Calculated properties

| Formula | Space group | System | Theory | Remark | Ea^eff (V_Rh, a axis, 300 °C), formation + migration [eV] | Q_eff ∥ a (300 °C, Rh antisite-vacancy pair, formation + migration) [eV] | Q_eff ∥ a (300 °C, Si antisite-vacancy pair, formation + migration) [eV] | Effective activation energy for divacancy-mediated diffusion along the a axis at 300 °C (formation + migration) [eV] | Apparent activation energy of a-axis diffusion by the Rh interstitial mechanism at 300 °C, including defect formation and migration [eV] | Apparent activation energy of a-axis diffusion by the Si interstitial mechanism at 300 °C, including defect formation and migration [eV] |
|---|---|---|---|---|---|---|---|---|---|---|
| RhSi | Pnma | 0.2 at.% excess Rh | PBEsol + dilute-defect thermodynamics | the same calculation in r2SCAN missed its lab check on diffusion in compounds; a lower path may exist | 6.40 | 1.82 | 12.13 | 5.02 | 3.61 | 6.04 |